Simulation summary

Q: What does a search for surface states (r2SCAN) give for orthorhombic La2HfSe5 (#62) (remark: may differ on a face or cut of like energy)?
A: The calculated in-gap extent of unoccupied surface states below the bulk CBM is 0.00 eV, the calculated extent of occupied surface states into the band gap is 0.00 eV and the calculated total in-gap energy width of surface states is 0.00 eV.